Calculated properties

Formula & Space group & Theory & Interband ε2 averaged over 800–2500 nm \\
\hline
Au4Cu3Ni & Pmmm & r2SCAN meta-GGA & 28 \\